We ran DFT (r2SCAN) on RhPd14Sb (Amm2) and found that its PDOS(E_F) of rhodium 4d orbitals per eV per atom of Rh is 1.55, its PDOS(E_F) of palladium 4d orbitals per eV per atom of Pd is 1.16, its PDOS(E_F) of antimony 5s orbitals per eV per atom of Sb is 0.095 and its PDOS(E_F) of antimony 5p orbitals per eV per atom of Sb is 0.22. We ran DFT (r2SCAN) on Nb2Pd8In (C2/m) and found that its PDOS(E_F) of niobium 4d orbitals per eV per atom of Nb is 1.16, its PDOS(E_F) of palladium 4d orbitals per eV per atom of Pd is 0.30, its PDOS(E_F) of indium 5s orbitals per eV per atom of In is 0.085 and its PDOS(E_F) of indium 5p orbitals per eV per atom of In is 0.34.